Crystal, System, Theory, Remark, "lg of the uptake rate on surface-oxidised Cu relative to that on SiOCH, at 150 °C", "lg of the uptake rate on surface-oxidised Cu relative to that on SiOCH, at 250 °C", "lg of the uptake rate on surface-oxidised Cu relative to that on SiOCH, at 350 °C"
"Cu₂O(100) at a bridging OH coverage of 5.6 nm⁻² (a proxy for the native oxide on Cu) versus methyl-modified amorphous SiO₂ at Si-CH₃ and OH coverages of 2.8 and 1.4 nm⁻², respectively (a proxy for SiOCH)", "initial uptake of bis(ethylcyclopentadienyl)ruthenium after the inhibitor (dimethylamino)trimethylsilane (100 Pa; a full layer wherever it stays), p_precursor = 10 Pa", transition-state theory on rev-vdW-DF2//r2SCAN+rVV10 (no better than guessing on published processes), "this method missed its lab check on sticking probabilities; first steps on ideal surfaces, not a film's selectivity; one patch of a glass that a learned potential made; the slab may have a lower form; this approach missed its lab check on selectivity; uptake on oxidised Cu is rough", -7.9, -6.6, -5.6